formula  case  theory  remark  ΔE_des (gaseous product) [eV]
amorphous HfO2 with 6.7 OH per nm²  reaction Mo(C6H6)2 → Mo(C6H6)* + C6H6, 1.19 nm² cell  rev-vdW-DF2//r2SCAN+rVV10  not checked against measurements; one patch of a glass that a learned potential made  0.46